r2SCAN+rVV10//rev-vdW-DF2 run on the reaction Ni(CH2CHCH2)2* → Ni(CH2CHCH2)* + CH2CHCH2* on Si-terminated NiSi2(111) precovered with 5.2 CH2CHCH2 per nm², 1.15 nm² cell (remark: the same calculation in rev-vdW-DF2 missed its lab check on clean surfaces' barriers; the layer has a lower arrangement that the search missed; the layer rearranges into a higher form than its reference, and a lower one may exist; the search may have missed a lower arrangement of the layer; it binds differently on the clean surface) finished: transition-state energy relative to that on the clean surface, both referenced to the gas phase = 3.01 eV
DFT-r2SCAN run on a-Ga-Zn-O (cation ratio Ga:Zn = 1:1), Zn atom (bonded to 4 O and 1 H; to 4 O without the defect; 1.99 Å from the defect) at interstitial H (charge -1; as H on metal; nearest metals Zn at 1.6 Å, Zn at 2.0 Å, Zn at 3.2 Å, Ga at 3.2 Å and Zn at 3.5 Å) (remark: not checked against measurements; a learned potential made the glass; usually not the lowest form at this charge; without the cell's charged background, about 0.2 eV higher per unit of positive charge; with the core hole its sign may differ) finished: initial-state Zn 1s binding energy relative to the average for zinc in the defect-free film = -0.24 eV, initial-state Zn 1s core-level binding energy shift relative to the same atom in the defect-free structure = 0.08 eV
r2SCAN+rVV10//rev-vdW-DF2 run on reaction HfF4(g) → HfF4(s) (remark: this method missed its lab check, putting depositions too far uphill) finished: reaction energy from total electronic energies = -2.72 eV, reaction Gibbs energy at 200 °C with all gaseous species at partial pressures of 1 bar = -1.64 eV, reaction Gibbs energy at 300 °C with all gaseous species at partial pressures of 1 bar = -1.43 eV, reaction Gibbs energy at 400 °C with all gaseous species at partial pressures of 1 bar = -1.23 eV
PBE0-D3(BJ)/SMD//B3LYP-D4 run on reaction of the F⁻ anion with Zr(OH)F2–OZr(OH)3 (model compound for ZrO2) that cleaves the Zr–O linkage in water, 3 further explicit waters, etchant at 1 mol/L, an alternative to the lowest path found, a path on which the metal first binds the new group (remark: this method missed its lab check; the metal has fewer neighbors than in many solids, so may react far more easily than its film; the metal may hold too few waters; ωB97M-V's barriers on metals are below measured ones; forms with a further bridge, which can be much lower, were left out) finished: ΔG‡(25 °C, largest rise from reactants or any earlier minimum) = 58.2 kJ mol⁻¹
rev-vdW-DF2 run on solid Sc(C12H19N2)(C5H5)2 (C12H19N2 has SMILES CC(C)N=C([N-]C(C)C)C1=CC=CC1), molecular crystal, space group P21/c, 4 formula units per primitive cell, hypothetical packing copied from the Y analogue finished: mean Sc-N bond length = 2.206 Å, mean Sc-C bond length = 2.512 Å, shortest C···H contact between neighbouring molecules = 2.67 Å, nearest H–H distance between neighbouring molecules = 2.21 Å, nearest C–C distance between neighbouring molecules = 3.62 Å
r2SCAN ΔSCF on r2SCAN+rVV10 geometries run on beta-Si3N4 (0001) (clean surface), N atom (bonded to 2 C and Si, and to Si of the surface; one of 2 alike) of intact adsorbed SiH(NMe2)3, coverage 0.67 per nm² (remark: not checked against measurements; the surface is metastable, as it has a lower form; at best metastable, as a reacted form is lower) finished: chemical shift ΔE_b of the N 1s core level relative to N with 2 C and one Si as bonded neighbours in an isolated HSi(NMe2)3 molecule = 2.06 eV, N 1s core-level shift in the initial-state approximation, referenced to N bonded to 2 C and Si in gaseous HSi(NMe2)3 = 3.63 eV, final-state contribution to the N 1s core-level shift vs. N bonded to 2 C and Si in gas-phase SiH(NMe2)3 = -1.57 eV
HSE06 on r2SCAN geometries run on a-InGaZnO (In:Ga:Zn = 1:3:6), Ga atom (bonded to 4 O; 3.28 Å from the defect) at an O vacancy holding one H (charge +1; as H on metal; the missing O was bonded to 2 Ga and 2 Zn; nearest metals Zn at 1.8 Å, Ga at 1.9 Å, Ga at 2.4 Å, Zn at 2.4 Å and Ga at 3.5 Å) (remark: such values missed their lab check; a learned potential made the glass) finished: C_Q (e²qQ/h) of ⁷¹Ga = -18.8 MHz
HSE06 on r2SCAN geometries run on a-In-Zn-O (cation ratio In:Zn = 5:1), O atom (bonded to 2 In and 1 Zn; 2.70 Å from the defect) at interstitial H (charge +1; as a hydroxyl; nearest metals Zn at 2.4 Å, In at 2.6 Å, In at 2.7 Å, In at 3.0 Å and In at 3.1 Å) (remark: such values missed their lab check; a learned potential made the glass) finished: ¹⁷O QCC (C_Q) = 4.91 MHz
B3LYP-D4/C-PCM run on aqueous SnF3-NHSn(OH)3, before any attack on the bond shown by the dash finished: Sn–N_LG distance (LG: leaving group) = 1.978 Å
ωB97M-V/SMD//B3LYP-D4 with 12 explicit outer waters run on the aqueous equilibrium [Mg(C2O4)(H2O)4] ⇌ [Mg(C2O4)(OH)(H2O)3]⁻ + H⁺, ligand, in any protonation state: oxalate (remark: this method missed its lab check; the method's mean absolute error on like measurements is 1.6 log units) finished: ionisation constant pKa at 25 °C = 12.3, standard Gibbs energy of reaction (Δ_rG°) at 25 °C = 70.3 kJ mol⁻¹
PBEsol on HSE06 geometries run on monoclinic HfO2 [P21/c], F on O's site next to Mg on Hf's site, charge 0, spin 1/2, on the O site with 3 Hf at a mean 2.08 Å, about C1 symmetry, nucleus: Mg with 1 F at 2.07 Å and 6 O at 2.13 to 2.40 Å, part of the defect, 2.17 Å from the atom with the most spin (remark: this charge is never the stable one) finished: ²⁵Mg nuclear quadrupole coupling constant = -3.98 MHz, Voronoi spin population of the atom = -0.002 electrons
RPBE//r2SCAN+rVV10 run on otherwise hydrogen-covered 4H-SiC(11-20), reaction H(g) + SiH2Cl* → SiH2* + HCl(g) (abstraction by a radical) at a surface Si atom, a neighbouring C bears H, 1.07 nm² cell (remark: not checked against measurements; the reference surface relaxed to a lower form) finished: binding energy before reaction (negative if bound) = 0.02 eV, reaction energy from separated reactants to separated products = -0.27 eV
LAK on r2SCAN geometries run on amorphous In-Ga-Zn oxide (In:Ga:Zn = 4:1:1), O atom (bonded to 3 In; 3.25 Å from the defect) at an O vacancy with one H 3.7 Å away (charge -1; as H on metal; the missing O was bonded to 4 In; the metals nearest to the vacant site are Ga at 1.7 Å, In at 1.7 Å, In at 1.8 Å, In at 3.2 Å and Zn at 3.6 Å) (remark: such values missed their lab check; a learned potential made the glass; it may ionize in a larger cell; metals trap two of the electrons, and in HSE06 such forms are almost never as stable as charge +1) finished: ¹⁷O QCC (C_Q) = 4.62 MHz
DFT-HSE06 run on rock-salt magnesium oxide, substitutional Ti on the Mg site complexed with substitutional Na on the Mg site, charge 0, spin 1/2, about Cs symmetry, nucleus: Ti with 6 O at 1.98 to 2.12 Å, part of the defect and with the most spin (remark: transition-metal guests' couplings missed their lab check; much of the isotropic part may be the PAW potential's error; the orbital term is left out, and may be large) finished: ⁴⁷Ti isotropic hyperfine coupling constant = 43.6 MHz
LDA + Kubo-Greenwood on PBEsol geometries run on NiAl [Pm-3m], randomly placed Mg atoms on Al sites, 25.0 per 100 lattice sites, or 50% of the Al sites, atoms at rest, averaged over directions finished: residual electrical resistivity = 9.3 uOhm cm, residual resistivity per unit defect concentration = 0.37 μΩ cm per % of sites
HSE06 on r2SCAN geometries run on amorphous In-Ga-Zn oxide (In:Ga:Zn = 3:2:1), Zn atom (with a share of the trapped electrons; neighbours O at 1.96, 2.06 and 2.16 Å; nearest metal Ga at 2.33 Å; 1.83 Å from the defect) at an O vacancy holding one H (charge -1; as H on metal; the missing O was bonded to 1 In, 1 Ga and 2 Zn; nearest metals Ga at 1.8 Å, Zn at 1.8 Å, In at 2.4 Å, Zn at 2.4 Å and Ga at 2.6 Å) (remark: such values missed their lab check; a learned potential made the glass; it may ionize in a larger cell; metals trap two of the electrons, and in HSE06 such forms are almost never as stable as charge +1; the sign means little, as η is near 1) finished: ⁶⁷Zn quadrupole coupling constant (C_Q) = -27.9 MHz, EFG asymmetry parameter η = 0.91